Crystal	Space group	System	Theory	Remark	Result
W2N	I41/amd	randomly placed N vacancies, 3.1 per 100 lattice sites, or 9% of the N sites, atoms at rest, averaged over directions	PBEsol + Kubo-Greenwood	not checked against measurements	residual electrical resistivity 44.4 micro-ohm cm; ratio of residual resistivity ρ_0 to defect content 14 μΩ cm per % of sites
TiC (titanium monocarbide)	Fm-3m	Cl randomly substituted for C, c = 12.0/100 per lattice site, or 24% relative to C sites only, static ions, directional average	LDA + Kubo-Greenwood on PBEsol geometries	not checked against measurements	residual electrical resistivity 132 micro-ohm cm; ratio of residual resistivity ρ_0 to defect content 11 μΩ cm per % of sites
WC (tungsten carbide)	P-6m2	H randomly substituted for C, c = 2.9/100 per lattice site, or 6% relative to C sites only, static ions, directional average	r2SCAN + Kubo-Greenwood on PBEsol geometries	not checked against measurements; the extrapolation to zero broadening is over 20% unsure	residual electrical resistivity 65.8 micro-ohm cm; ratio of residual resistivity ρ_0 to defect content 22 μΩ cm per % of sites
CuAl2 (copper dialuminide)	I4/mcm	randomly distributed Cu vacancies, c = 11.9/100 per lattice site, or 36% relative to Cu sites only, static ions, directional average	r2SCAN + Kubo-Greenwood on PBEsol geometries	not checked against measurements; a cell changed shape, which a film might not allow	residual electrical resistivity 14.9 micro-ohm cm; ratio of residual resistivity ρ_0 to defect content 1.3 μΩ cm per % of sites
TaN (tantalum mononitride)	P-6m2	Cl randomly substituted for N, c = 11.8/100 per lattice site, or 24% relative to N sites only, static ions, directional average	PBEsol + Kubo-Greenwood	not checked against measurements; over 15% unsure, as the sampled cells differ; unreliable and perhaps mostly an artifact, as the method gives even the perfect crystal a sizable resistivity; the host has few or slow carriers, so it may be off severalfold; the lattice partly rebuilt itself on relaxing; a cell changed shape, which a film might not allow; not fully relaxed	residual electrical resistivity 216 micro-ohm cm; ratio of residual resistivity ρ_0 to defect content 18 μΩ cm per % of sites
ZrN (zirconium mononitride)	Fm-3m	C randomly substituted for N, c = 12.0/100 per lattice site, or 24% relative to N sites only, static ions, directional average	r2SCAN + Kubo-Greenwood on PBEsol geometries	not checked against measurements	residual electrical resistivity 7.4 micro-ohm cm; ratio of residual resistivity ρ_0 to defect content 0.62 μΩ cm per % of sites
Al3Sc (scandium trialuminide)	Pm-3m	randomly distributed N interstitials, 12.0 defects per 100 lattice sites, static lattice, directionally averaged	r2SCAN + Kubo-Greenwood on PBEsol geometries	not checked against measurements	residual electrical resistivity 106 micro-ohm cm; ratio of residual resistivity ρ_0 to defect content 8.8 μΩ cm per % of sites
amorphous Ru30Al45O25	-	melt-quenched, atoms at rest	r2SCAN + Kubo-Greenwood on PBEsol geometries	this method missed its lab check on glasses; the true value may be far higher, owing to localization; its elements have begun to separate, so it may depend on the cell's size; a learned potential made the glass	ρ_0 435 micro-ohm cm